strontium hafnate (No. 63) | hybrid DFT (HSE06) | theoretical largest eigenvalue gap in the neighborhood of the Fermi level 5.598 eV | theoretical gap between the highest occupied and lowest unoccupied levels 5.598 eV [lab value: SrHfO3 (cubic perovskite, Pm-3m): band gap 6.1 eV]
Ti$_{4}$SiC$_{2}$As (No. 187), neutral vacant Ti site (site 1 of 2), 32-atom cell | DFT (PBEsol) | near-Fermi-level density of states (DOS, window half-width ≈ 0.4 eV) 0.435 states/eV per atom
SnTiHf$_{2}$S$_{8}$ (No. 156), neutral vacant S site (site 8 of 8), 36-atom cell, from the pure elements | rVV10 (remark: doubtful) | energy of formation 4.02 eV
Pd$_{5}$Ba (No. 191), Zn incorporated on the Pd sublattice (8-fold site), 1 in 30 | hybrid DFT (HSE06) | near-Fermi-level density of states (DOS, window half-width ≈ 0.4 eV) 0.587 states/eV per atom
RuCr$_{2}$V$_{3}$ (No. 123) | DFT (PBEsol) | ΔE$_{f}$ -0.21 eV/atom
ordered ZnS$_{0.75}$Se$_{0.25}$ (No. 160), Hg incorporated on the Zn sublattice (site 3 of 4), 1 in 16 | MACE-MPA-0 (machine-learned potential) | energy of substitution 1.48 eV
Cd$_{2}$MgS$_{2}$Se (No. 44), (100) face, 6.2 Å film | DFT (PBEsol) | theoretical lowest direct bandgap 1.971 eV
CuMoTi$_{2}$ (No. 123) | DFT (PBEsol) (remark: without LO-TO splitting) | highest Γ-point phonon frequency 299 cm-1
Ag$_{3}$As$_{2}$O$_{8}$ (No. 2), neutral vacant O site (site 1 of 4), 26-atom cell | DFT (r2SCAN) | near-Fermi-level density of states (DOS, window half-width ≈ 0.4 eV) 0.324 states/eV per atom
ordered Cs$_{1.5}$Rb$_{0.5}$AgP (No. 6), neutral vacant P site (9-fold site), 32-atom cell, from the pure elements | hybrid DFT (HSE06) (remark: doubtful: it includes the strain energy of another functional's geometry) | energy of formation 3.03 eV
Ru2BC3 (Fmm2) | DFT (PBEsol) | calculated density 7.936 g/cm^3 | average nearest-neighbor distance 1.727 Å | cell parameter a 5.253 Å | b-axis length 9.300 Å | cell length c 8.532 Å | average distance from B to its 3 nearest neighbors 1.587 Å
Al$_{3}$Au$_{3}$Se$_{5}$S (No. 8) | MACE-MPA-0 (machine-learned potential) | bulk modulus B$_{0}$ 64 GPa
Zn$_{3}$Cu$_{2}$Nb (No. 123), Cd incorporated on the Zn sublattice (14-fold site), 1 in 12 | PET-MAD-S 1.6 (machine-learned potential) | energy of substitution 0.64 eV
NbCa$_{2}$N$_{3}$ (No. 15) | hybrid DFT (HSE06) | average volume per atom 15.3 Å^3/atom
Zr2TiNbN4 (P4mm), (110) surface, 6.7 Å film | DFT (PBEsol) (remark: doubtful) | near-Fermi-level density of states (DOS, window half-width ≈ 0.2 eV) 0.450 states/eV per atom
SnPb$_{2}$CaTe$_{4}$ (No. 10) | mBEEF | ΔE$_{f}$ -0.71 eV/atom
GdNbO4 (C2/c), Te substituting for Nb, 1 in 4 | DFT (PBEsol) | maximum spin magnetic moment on a single atom 6.880 μ_B
ordered In$_{0.375}$Ga$_{0.125}$Al$_{0.5}$P (No. 156), neutral vacant P site (site 3 of 8), 48-atom cell | DFT (r2SCAN) | maximum spin magnetic moment on a single atom 0.090 μ_B
RhRuHf$_{2}$ (No. 123), (110) face, 4.5 Å film | DFT (r2SCAN) | surface energy σ 1.92 J m-2
Pt$_{2}$Y$_{7}$Se$_{2}$ (No. 44), (010) face, 22.6 Å film | DFT (r2SCAN) | near-Fermi-level density of states (DOS, window half-width ≈ 0.2 eV) 0.849 states/eV per atom
Mo$_{3}$Ti$_{5}$N$_{4}$ (No. 25), neutral vacant Ti site (site 2 of 5), 24-atom cell, from the pure elements | hybrid DFT (HSE06) (remark: doubtful: it includes the strain energy of another functional's geometry) | energy of formation 3.60 eV
InGaS2 (I4/mcm), neutral Ga vacancy, 32-atom cell | hybrid DFT (HSE06) | near-Fermi-level density of states (DOS, window half-width ≈ 0.4 eV) 0.264 states/eV per atom
Al$_{3}$Ti$_{2}$Hf$_{2}$ (No. 65), Na incorporated on the Hf sublattice, 1 in 8 | MACE-MPA-0 (machine-learned potential) | energy of substitution 2.02 eV
RhNbSb (No. 216), (110) face, 8.7 Å film | hybrid DFT (HSE06) | theoretical lowest direct bandgap 0.427 eV | maximum spin magnetic moment on a single atom 0.000 μ_B